r2SCAN molecular dynamics gives the recoil ejection of Zn from the surface of bare wurtzite ZnO(10-10) (kick along the outward normal to the Zn atom, which has 3 Zn-O bonds to the surface and lies 0.34 Å below the highest atom, 1.34 nm² cell at 0 K, one trajectory after a recoil of 9.847 eV) a perpendicular kinetic energy E⊥ of Zn at 9.73 fs of 9.20 eV, a perpendicular kinetic energy E⊥ of Zn at 20.5 fs of 7.46 eV, a perpendicular kinetic energy E⊥ of Zn at 32.82 fs of 5.25 eV, a perpendicular kinetic energy E⊥ of Zn at 45.03 fs of 3.77 eV, a perpendicular kinetic energy E⊥ of Zn at 62.19 fs of 2.58 eV and a perpendicular kinetic energy E⊥ of Zn at 83.18 fs of 1.47 eV.
r2SCAN predicts that Al on Si's site next to Al on Si's site in diamond cubic Si in Fd-3m (net spin 0 μB at charge 0 and 1 μB at charge -1) (remark: this method missed its lab check) has an acceptor ionization energy (0/1−) of 0.25 eV and a charge-state transition level (0/1−) under the CBM of 0.53 eV.
PBEsol on HSE06 geometries predicts that the point defect Mn_Zr in monoclinic zirconia in P21/c (charge -1, spin 2, about C1 symmetry, nucleus: Zr with 7 O at 2.05 to 2.28 Å, 3.13 Å from the atom with the most spin) (remark: not checked against measurements) has a ⁹¹Zr quadrupole coupling constant CQ of -23.8 MHz.
HSE06 predicts that Sc migration by the vacancy mechanism in MgO in Fm-3m (path: the lowest for long-range travel, on Mg's site, paired with a vacancy of Mg, charge -1) (remark: not checked against measurements) has a lowest principal value of the migration dipole tensor, P_saddle − ⟨P_ground⟩ with the ground state averaged over its orientations (positive when it dilates the lattice) of -4.5 eV, a ΔP2 (ΔP1 ≤ ΔP2 ≤ ΔP3), principal values of the saddle-point elastic dipole minus the orientation-averaged ground-state dipole, positive = expansive of -2.1 eV and a ΔP_max, largest principal elastic dipole of the transition state after subtracting the orientation-averaged ground-state dipole (positive for dilatation of the crystal) of 18.9 eV.
r2SCAN+rVV10 predicts that the band of the Sn-O stretch of O bonded to Hf and two Sn (mixed with the skeletal bend at Hf bonded to three Cl and three O; skeletal bend at Sn bonded to six O; one mode per cell) at the reacting site after the step HfCl4 → HfCl3* + Cl* on bare rutile SnO2(110) (1.3 nm² cell) (remark: not checked against measurements; the product may have lower forms; less sure, as it couples to atoms that were held) has an IIR per cell (E ⊥ surface) of 34 km/mol.
RPBE + harmonic transition-state theory on rescaled r2SCAN geometries and vibrations gives He migration by the interstitial mechanism in TiSi in Pnma (in the fastest direction, along [010]) (remark: not checked against measurements) a base-10 logarithm of the diffusivity D (m²/s) at 100 °C of -11.4, a base-10 logarithm of the diffusivity D (m²/s) at 400 °C of -9.4, a base-10 logarithm of the diffusivity D (m²/s) at 800 °C of -8.5, an Arrhenius activation energy Ea of diffusion at 400 °C of 0.32 eV and a log10 of the diffusion pre-exponential factor D0 (m²/s) at 400 °C of -7.0.
r2SCAN gives an O atom (bonded to 1 In and 3 Zn; 2.95 Å from the defect) at interstitial H (charge +1; as a hydroxyl; nearest metals Zn at 2.5 Å, Zn at 2.5 Å, Zn at 2.7 Å, Zn at 2.7 Å and In at 2.8 Å) in amorphous indium zinc oxide with an atomic In:Zn ratio of 1:2 (remark: not checked against measurements; a learned potential made the glass; without the cell's charged background, about 0.2 eV higher per unit of positive charge; with the core hole its sign may differ) an initial-state contribution to the O 1s binding energy shift from the average over O atoms in the defect-free film of 0.03 eV and an O 1s binding energy shift in the initial-state approximation, relative to the same atom without the defect of -0.04 eV.
detailed balance with unit sticking on rev-vdW-DF2 gives PH3 adsorbed on the Al-terminated Ni2Al3(10-11) surface (remark: this method missed its lab check on binding energies) a log₁₀ of the desorption rate coefficient in s⁻¹ at 200 °C of 8.1, a log₁₀ of the desorption rate coefficient in s⁻¹ at 300 °C of 9.3 and a log₁₀ of the desorption rate coefficient in s⁻¹ at 400 °C of 10.1.
PBEsol ΔSCF on r2SCAN+rVV10 geometries predicts that a C atom (in CH3; bonded to 3 H, and to Ga of the surface; one of 2 alike) of reacted GaMe3 (split into CH3Ga (on Ga and N) and 2 × CH3 (on Ga)) on pristine GaN (10-10) facet (coverage 1.01 per nm²) (remark: its lab check passed, but had no case like this; other products may be lower) has a binding energy Eb of the carbon 1s level with respect to the vacuum level of the surface without adsorbates (calibrated to one measured line) of 288.50 eV.
binary-encounter-Bethe (BEB) theory on G0W0 levels//ωB97X-D3(BJ) predicts that gaseous SiHI2 (name: diiodosilyl radical) (remark: not checked against measurements) has a Maxwellian electron-impact ionization rate coefficient at Te = 2 eV of 8.6e-16 m³/s, a Maxwellian electron-impact ionization rate coefficient at Te = 3 eV of 6e-15 m³/s, a Maxwellian electron-impact ionization rate coefficient at Te = 5 eV of 3.3e-14 m³/s and a Maxwellian electron-impact ionization rate coefficient at Te = 10 eV of 1.4e-13 m³/s.
HSE06 gives the Se_As–H_i center in ZB gallium arsenide (charge +1, spin 1/2, about C3v symmetry, nucleus: Ga with 4 As at 2.44 to 2.45 Å, 5.86 Å from the atom with the most spin, mean of 3 alike) (remark: this charge is never the stable one; the isotropic part lacks core polarization) a ⁶⁹Ga isotropic hyperfine coupling of 26.4 MHz and a Ga-69 dipolar hyperfine constant A_dip (A∥ = A_iso + 2A_dip) of 2.06 MHz.
RPBE//r2SCAN+rVV10 predicts that the etch step (*O)SiF3 + HF(g) + HF(g) → *OH + HF(g) + SiF4(g) (HF breaking the last Si-O back bond, with a second HF as the proton's relay; once the site has reacted with 1 HF) on α-quartz SiO2(0001) with a geminal silanol density of 9.7 × 10^14 OH/cm² (1.44 nm² cell) (remark: r2SCAN+rVV10 missed its lab check on barriers; a higher saddle may lie on the way; other bonds change too; the saddle covers only a later part of the step) has a reaction barrier with respect to the adsorbed reactant of 1.24 eV, an apparent activation barrier relative to the separated reactants of 0.91 eV and an overall activation barrier including product desorption (maximum energy increase from any state to a subsequent one) of 1.24 eV.
ωB97X-D3(BJ) gives the gas-phase protolysis WOCl4 + CH3CH2OH → WO(CH3CH2O)Cl3 + HCl a ΔS‡(298 K, 1 bar) relative to separated reactants on the singlet surface of -167.7 J/(mol K) and a change in zero-point energy on going from the free reactants to the singlet transition state of -9.1 kJ mol⁻¹.
HISS predicts that the point defect Mo_i in alpha-alumina in R-3c (net spin 2 μB at charge +4 and 3 μB at charge +3) (remark: the same atoms are lower as another defect; an unsure charge correction; such values missed their lab check) has a vertical emission energy for radiative capture of an electron by the defect in charge state +4 of 6.29 eV, a vertical defect-to-conduction-band transition energy, initial charge +3 of 8.73 eV, an Eem^vert (h⁺ capture, initial q = +3) of 0.72 eV and a vertical photoionization energy for hole emission from charge state +4 of 3.16 eV.
G0W0@ωB97X-D3(BJ)//ωB97X-D3(BJ) gives gaseous AlH3 (name: aluminium trihydride) a binding energy of occupied level 1, counted from the highest, with levels of like energy grouped of 11.6 eV.
r2SCAN gives Si diffusion along the Σ3 (110) twist grain boundary in bcc W (remark: this method missed its lab check) a total activation energy for diffusion along [1-12] of 4.57 eV, a total activation energy for diffusion along [1-1-1] of 4.51 eV, an activation energy difference relative to bulk diffusion, along the easiest direction of -0.74 eV and a Qgb,min − Q_bulk + E_seg of -1.09 eV.